Computed values

compound & system & functional & remark & barrier for the same area of wall without the defect [eV] \\
\hline
Si in place of Hf at the 180° domain wall on (010) in polar orthorhombic (Pca21) Hf0.5Zr0.5O2 & with the tetragonal pattern kept and the polar layers in register, cations ordered in planes that alternate along c, at -1% biaxial strain across the polar axis, charge 0, defect at (0, 0, 0) of the non-polar parent's cell, one defect per 53 Å² of wall, wall moving with oxygen staying in its cation tetrahedron & HSE06 on r²SCAN+rVV10 geometries & not checked against measurements & 0.094 \\
F_O at the 180° (100) domain wall in tetragonal BaTiO$_3$ & epitaxially strained to SrTiO$_3$ (a and b fixed), charge state q = +1, defect at fractional coordinates (0.5, 0.5, 0) of the non-polar parent cell, one defect per 65 Å² of wall, planar wall motion & HSE06 on r²SCAN+rVV10 geometries & not checked against measurements; may not be converged with the cell's length & 0.435 \\
F substituting for N at the 180° domain wall on (21-30) in wurtzite GaN & IDB* inversion domain boundary, kinks every 2½ unit cells, wall step by motion of these kinks, defect charge +2, 1 defect per 87 Å² of wall & r²SCAN+rVV10 & not checked against measurements & 1.138 \\
180° domain wall on (110) in ferroelectric orthorhombic Pca2_1 Hf$_{0.5}$Zr$_{0.5}$O$_2$ with Gd substituted for Hf at the wall & tetragonal distortion reversed and polar layers not offset, cation ordering in planes alternating along c, charge -1, defect at fractional (0, 0, 0) of the non-polar parent cell, one defect per 74 Å² of wall, wall migrating with O moving across the cation plane & r²SCAN on r²SCAN+rVV10 geometries & not checked against measurements; depends on the cell's width & 0.262 \\
N in place of O at the 180° domain wall on (010) in polar orthorhombic (Pca21) ZrO2 & with the tetragonal pattern kept and the polar layers in register, charge -1, defect at (0.25, 0.25, 0.25) of the non-polar parent's cell, 4-fold O site, one defect per 54 Å² of wall, wall moving with oxygen staying in its cation tetrahedron & HSE06 on r²SCAN+rVV10 geometries & not checked against measurements & 0.041 \\